* Ag2AuIn (P4/mmm): DFT-HSE06 (remark: without LO-TO splitting) highest optical phonon frequency at Γ 143 cm^-1
* Mg3ZnS3Te (Pm): SevenNet-0 (machine-learned potential) min. optical phonon freq. at Γ (imag. as negative) 57.01 cm^-1
* ZnInGaTe4 (I-4): DFT-PBEsol electron band mass 0.28 m_0
* Ga5AlAs6 (C222): DFT-PBEsol electron band mass 0.04 m_0
* Cu3Si2 (C2/m): PET-OMAD-S (machine-learned potential) formation energy from the elements -0.01 eV/atom
* Ag3Ga (Pm-3m), +0.8% biaxial strain in the (111) plane: PET-OMat-S (machine-learned potential) min. optical phonon freq. at Γ (imag. as negative) 74.49 cm^-1
* In2TaNbO8 (P2), biaxially strained by -1.5% in the (010) plane: DFT-PBEsol min. optical phonon freq. at Γ (imag. as negative) 112.3 cm^-1, average high-frequency dielectric constant 5.118, polarization-averaged long-wavelength refractive index 2.262
* Zr2TiFe3 (R-3m): PBEsol+SOC (remark: doubtful: the result may owe much to the strain of another method's geometry) maximum local spin moment 1.598 μ_B
* scandium(III) sulfide (Sc2S3) (C2/m), -1.5% axial strain in the [010] direction: PET-OMat-S (machine-learned potential) V/N 21.4 Å^3/atom
* Na4SeS (P4/mmm), 1 + 1 superlattice: DFT-PBEsol Tr(κL)/3 at 300 K 3.576 W m-1 K-1, basal-plane (⊥ c) lattice thermal conductivity at T = 300 K 3.678 W m-1 K-1, κL,c(300 K) 3.372 W m-1 K-1, orientation-averaged phonon thermal conductivity at 300 K for isotopically pure material 3.602 W m-1 K-1
* NiAs-type TiSe (P63/mmc), -2% biaxial strain in the (11-20) plane: HISS (remark: without LO-TO splitting) highest optical phonon frequency at Γ 314 cm^-1
* KNbO2 (R3m): DFT-r2SCAN V/N 12.7 Å^3/atom
* Ag2TiS3 (Cc): PET-OMAD-S (machine-learned potential) formation energy from the elements -0.64 eV/atom
* Hg5SSeTe3 (R3m), -2% axial strain in the [0001] direction: SOGGA computed bandgap 0.00 eV
* CdSc2O4 (P-42m), on the lattice of CdGa2O4: B3LYP min. optical phonon freq. at Γ (imag. as negative) 62.24 cm^-1
* CdZnTe2 (Pmm2), biaxially strained by -1% in the (001) plane: AM05 computed min. direct gap 0.786 eV